Compound; Space group; Method; net spin moment [μB per atom]
Co3Fe2NiP4; #25; DFT (PBE); 0.23